DFT results

We ran PBEsol on delafossite silver nickelate [R-3m, no. 166] and found that its calculated VBM–CBM gap is 0.00 eV. When 2H-LiNbS₂ [P6₃/mmc, no. 194] (-2.4% uniaxial strain along [11-20]) is calculated with HSE06, the calculated VBM–CBM gap is 1.18 eV. When a two-dimensional structure of As1 S1 Sb1 Te2 (-1% biaxial strain in its plane) is calculated with PBE+SOC, the calculated VBM–CBM gap is 0.60 eV. We ran HSE06@PBE on Hf1 O5 W1 [I4mm, no. 107] and found that its calculated VBM–CBM gap is 3.30 eV. We ran PBEsol on Ga1 Mg1 O4 Sc1 [R3m, no. 160] (-0.5% uniaxial strain along [0001]) and found that its calculated VBM–CBM gap is 3.23 eV. We ran PBE on Ni3 Pd1 Si4 [Pm, no. 6] (-1% uniaxial strain along [100]) and found that its calculated VBM–CBM gap is 0.00 eV. When Hf1 O9 Sr3 Zr2 [P4/mmm, no. 123] is calculated with HSE06@PBE, the calculated VBM–CBM gap is 5.23 eV. We ran HSE06 on a sheet of Al2SeS and found that its calculated VBM–CBM gap is 2.87 eV. We ran PBEsol on Mo2 N3 W1 [Cmc2₁, no. 36] (at 2.5 GPa) and found that its calculated VBM–CBM gap is 0.00 eV. When C4 Nb1 Zr3 [Pm-3m, no. 221] is calculated with r2SCAN, the calculated VBM–CBM gap is 0.00 eV. We ran PBEsol on WV7N8 [P-3m1] and found that its calculated VBM–CBM gap is 0.00 eV. We ran r2SCAN on K2NiF4-type calcium orthogermanate (at 5 GPa) and found that its calculated VBM–CBM gap is 4.35 eV.